Calculated properties

According to r²SCAN, an O atom (bonded to 1 Ga and 2 Zn; 3.44 Å from the defect) at an O vacancy with one H 3.9 Å away (charge -1; as H on metal; the missing O was bonded to 3 Ga; the metals nearest to the vacant site are Ga at 1.3 Å, Ga at 1.5 Å, Zn at 1.8 Å, Zn at 3.2 Å and Zn at 3.3 Å) in amorphous Ga-Zn-O with Ga:Zn = 1:1 (remark: not checked against measurements; a learned potential made the glass; metals trap two of the electrons; without the cell's charged background, about 0.2 eV higher per unit of positive charge; with the core hole its sign may differ) has an initial-state O 1s binding-energy shift (relative to its element's mean in the defect-free film) of -0.81 eV and an initial-state O 1s binding-energy shift (relative to the same atom without the defect) of -0.44 eV.
According to RPBE//rev-vdW-DF2, the reaction Ir(hfac)(CO)2* → Ir(hfac)(CO)* + CO* on Ir(111) precovered with 5.6 CO per nm² (1.61 nm² cell, hfac: hexafluoroacetylacetonate) (remark: the reactant is unbound in this method, so this means little) has an activation barrier from the adsorbed reactant of 0.32 eV.
According to ωB97M-V//r²SCAN+rVV10, the ligand transfer F* + SOCl2 → Cl* + SOFCl, which hands Cl to a top Mg atom (originally bonded to 5 F) on (110) facet of MgF2 (1.58 nm² cell) (remark: r2SCAN+rVV10 missed its lab check on barriers; a lower path may exist) has an activation barrier (from the adsorbed state) of 1.19 eV, a transition-state energy (relative to the separated reactants) of 0.04 eV and a reverse barrier (from the adsorbed products) of 0.17 eV.
At the HSE06 on r²SCAN geometries level, a hydroxyl's O at an O vacancy holding two H (charge +2) in amorphous Ga-Zn-O with Ga:Zn = 1:5 (remark: such values missed their lab check; a learned potential made the glass; some sites include a lasting rearrangement of the glass) shows a size of the quadrupole coupling C_Q of ¹⁷O (mean over 7 sites) of 6.17 MHz, a size of the quadrupole coupling C_Q of ¹⁷O (lowest of 7 sites) of 5.09 MHz, a size of the quadrupole coupling C_Q of ¹⁷O (highest of 7 sites) of 6.97 MHz and a scatter (1σ) of the size of the quadrupole coupling C_Q of ¹⁷O (over 7 sites) of 0.66 MHz.
According to r²SCAN+rVV10//rev-vdW-DF2, the reaction Al(CH3CH(CH2)CH3)2(iPr-amd)* → Al(CH3CH(CH2)CH3)2* + iPr-amd* on Al-terminated NiAl(100) (iPr-amd: N,N'-diisopropylacetamidinate) (remark: this method puts whole depositions too far uphill) has a reaction energy (each species adsorbed separately) of -0.92 eV.
At the rev-vdW-DF2//r²SCAN+rVV10 level, the etch step (*N)2(*NH)Si(NH2) + HF(g) → (*N)(*NH)SiF(NH2) + *NH (HF breaking the Si-N back bond (to *N), with a neighbouring group of the surface as the proton's relay) on non-crystalline Si3N4 with surface concentrations [NH2] = 4.3 nm⁻² and [NH] = 4.3 nm⁻² (at the Si that starts bonded to N at 1.71, N at 1.71, N at 1.81 and N at 1.85 Å, whose 1.85 Å bond breaks, 1.16 nm² cell) (remark: r2SCAN+rVV10 missed its lab check on barriers; a higher saddle may lie on the way; its edge-sharing tetrahedra may be unusually reactive; one patch of a glass that a learned potential made; one site of one small amorphous model; the saddle covers only a later part of the step; the surface is metastable, as it has a lower form) shows an activation barrier (from an intermediate) of 1.03 eV and a transition-state energy (relative to the separated reactants) of -0.05 eV.
According to G0W0@ωB97X-D3(BJ)//ωB97X-D3(BJ), gaseous Nb(OH)2 (name: dihydroxoniobium) (remark: not checked against measurements) has a binding energy of occupied level 7 (counted from the highest, with levels of like energy grouped) of 29.5 eV, a binding energy of occupied level 8 (counted from the highest, with levels of like energy grouped) of 30.2 eV and a binding energy of occupied level 9 (counted from the highest, with levels of like energy grouped) of 38.8 eV.
According to ωB97X-D3(BJ), an intermediate of the gas-phase oxidative addition Rh(Me-amd)(CO) + H2S → RhH(Me-amd)(SH)(CO) (singlet, with both the old and the new bonds; Me-amd: N,N'-dimethylacetamidinate) has an entropy at 298 K and 1 bar relative to the separated reactants of -157.9 J/(mol K) and a total Hirshfeld charge on the first reactant's atoms of 0.00 e.
According to r²SCAN ΔSCF on r²SCAN+rVV10 geometries, a Br atom (bonded to Br) of intact adsorbed Br2 on bare alpha-Al2O3 (0001) (coverage 0.73 per nm²) (remark: its lab check passed, but had no case like this; less sure, as electrons probably drifted into a level that the hole pulls down; a charge-transfer final state, so the main line may lie higher) has a core-level Br 3d5/2 binding energy (from the vacuum level of the adsorbate-free surface, calibrated to one measured line) of 74.62 eV.
At the optB88-vdW//rev-vdW-DF2 level, the reaction SiH4* → SiH3* + H* on Ru(10-15) precovered with 8.9 O per nm² (1.35 nm² cell) (remark: the same calculation in rev-vdW-DF2 missed its lab check on clean surfaces' barriers; the layer rearranges into a higher form than its reference, and a lower one may exist; it may split as it lands; the search may have missed a lower arrangement of the layer; the saddle is mainly another motion than the bond's breaking) shows an activation barrier from the adsorbed reactant of 0.10 eV.
According to one-shot HSE06 on r²SCAN+rVV10 orbitals and geometries, a Pbcn Hf0.5Zr0.5O2 (011) slab in vacuum (8 cation layers) (indexed on a 4.9 × 5.7 × 5.2 Å cell, Hf and Zr in alternate planes, with 2 H2O taken up on each face per 38 Å² cell) (remark: not checked against measurements; it may have no barrier to the lower form; sensitive to the arrangement of H; only metastable; the k-mesh can miss a band edge) has an electron affinity (from the bulk band edge, face with the higher vacuum level) of 1.69 eV and an electron affinity (from the bulk band edge, face with the lower vacuum level) of 1.57 eV.
At the DD-PBE0 on HSE06 geometries level, a nearest-neighbor H_i–P_Si pair in hafnon (HfSiO4) (charge -1, spin 1/2, about C1 symmetry, nucleus: P with 1 H at 1.40 Å and 4 O at 1.69 to 1.78 Å, part of the defect and with the most spin) (remark: this charge is never the stable one; the isotropic part lacks core polarization) shows an isotropic ³¹P hyperfine coupling a of 2374 MHz and an axial ³¹P hyperfine coupling b (A∥ = a + 2b) of 139 MHz.
At the r²SCAN+rVV10 level, an N-Ga2Al dangling bond near the polar Al0.25Ga0.75N/SiO2 interfaces (0.8 Å into the Al0.25Ga0.75N from interface 2, the N face, (000-1), of Al0.25Ga0.75N against SiO2, total charge 0, reaction: N• + H2 → N-H + H) (remark: one path at one site in one model; the top is that of the reactants' approach, before the bond breaks; not checked against measurements) shows an energy of the transition state relative to the neutral dangling bond alone and H2 in the gas of 0.45 eV.
According to r²SCAN with HSE06 band edges, Cu-site vanadium in cuprite Cu2O (remark: spin-orbit coupling matters here, and is left out; less sure for a partly filled d or f shell; a charge may not be stable; this method missed its lab check) has a transition level above valence band (+1/0) of 1.33 eV, a transition level below conduction band (+1/0) of 0.70 eV, a transition level above valence band (0/-1) of 1.41 eV and a transition level below conduction band (0/-1) of 0.62 eV.
At the r²SCAN+rVV10 with HSE06 band edges level, F on Te's site in Mg3CdTe4 (P-43m) (an ordered alloy) (remark: this method missed its lab check) shows a highest stable charge of 1 e and a lowest stable charge of -1 e.
According to ωB97M-V/SMD//B3LYP-D4 with no outer waters, the monoanion [Co(H2PO4)3(H2O)3]⁻ in water solution (octahedral, quartet, ligand bound by 3 phosphoryl O, protonated at phosphoryl O ×6; ligand, in any protonation state: phosphate) has a HOMO energy of -9.936 eV, a LUMO energy (may be a diffuse state) of 0.620 eV, a continuum solvation energy of -390.5 kJ/mol and a dipole moment (about the center of mass) of 18.27 D.
At the HISS level, H_O (one H on an O site) in amorphous In-Ga-Sn oxide with In:Ga:Sn = 4:1:1 (remark: a learned potential made the glass; not checked against measurements; some of its traps are shallow in r2SCAN, and may ionise in a larger cell; leaves out sites that trap nothing; at some sites another trap is over 1 eV lower) shows a standard deviation over sites of the transition level (+1/-1) of 0.30 eV and a standard deviation over sites of the transition level (+1/-1, after any downhill hop at each charge) of 0.44 eV.
According to LC-ωPBE-D3(BJ)/SMD//B3LYP-D4, the hydrolysis of the Si–F bond of Si(OH)3-F in water (no further explicit waters, etchant at 1 mol/L, associative path) (remark: this method missed its lab check; the change with temperature is unreliable) has a log10 of the Eyring rate per bond in s⁻¹ (80 °C, in pure water) of -7.4 and a log10 of the Eyring rate per bond in s⁻¹ (160 °C, in pure water) of -4.6.
According to rev-vdW-DF2, OOH adsorbed on Mo(110) precovered with 3.6 PF3 per nm² (1.12 nm² cell) (remark: this method missed its lab check on clean surfaces; only a state on top of the layer, and a chemisorbed one may have been missed) has a formation energy (against H2O(g) and H2(g)) of 4.75 eV.
At the DD-PBE0 on HSE06 geometries level, Ba on Hf's site in monoclinic HfO2 (P21/c) (charge -1, spin 1/2, about C1 symmetry, nucleus: Hf with 7 O at 2.02 to 2.32 Å, 2.12 Å from the atom with the most spin) (remark: this charge is never the stable one) shows a net spin on the atom (in its Voronoi cell) of 0.002 electrons.
According to G0W0@ωB97X-D3(BJ)//ωB97X-D3(BJ), gaseous ScCl3(OMe2) (name: trichloro(dimethyl ether)scandium) (remark: not checked against measurements) has a binding energy of occupied level 7 (counted from the highest, with levels of like energy grouped) of 14.7 eV, a binding energy of occupied level 8 (counted from the highest, with levels of like energy grouped) of 15.4 eV, a binding energy of occupied level 9 (counted from the highest, with levels of like energy grouped) of 15.9 eV, a binding energy of occupied level 10 (counted from the highest, with levels of like energy grouped) of 18.1 eV, a binding energy of occupied level 11 (counted from the highest, with levels of like energy grouped) of 18.3 eV and a binding energy of occupied level 12 (counted from the highest, with levels of like energy grouped) of 23.1 eV.
According to ωB97M-V/SMD//B3LYP-D4, the aqueous cleavage of the Si-O bond of Si(CH3)(OH)2-OSiH3 (a cluster model of a low-k organosilicate) by HF (6 further explicit waters, etchant at 1 mol/L, associative path) (remark: this method missed its lab check) has a gas-phase electronic part of the Gibbs energy barrier at 25 °C of -27.5 kJ/mol, a continuum solvation part of the Gibbs energy barrier at 25 °C of 16.3 kJ/mol, a zero-point part of the Gibbs energy barrier at 25 °C of 15.2 kJ/mol, a thermal enthalpy part of the Gibbs energy barrier at 25 °C of -3.6 kJ/mol and an entropic (-TΔS) part of the Gibbs energy barrier at 25 °C of 61.9 kJ/mol.
At the DD-PBE0 on HSE06 geometries level, Ir on Sn's site in rutile SnO2 (P42/mnm) (charge +2, spin 1/2, about D2h symmetry, nucleus: Ir with 6 O at 1.87 to 1.95 Å, part of the defect and with the most spin) shows a net spin on the atom (in its Voronoi cell) of 0.568 electrons.
According to r²SCAN-D4//ωB97X-D3(BJ), the product complex of the gas-phase protolysis Rh(hfac)(CO)2 + HI → RhI(CO)2 + Hhfac (singlet; Hhfac: hexafluoroacetylacetone (enol), hfac: hexafluoroacetylacetonate) (remark: not checked against measurements) has an enthalpy at 298 K relative to the separated reactants of -30.2 kJ/mol.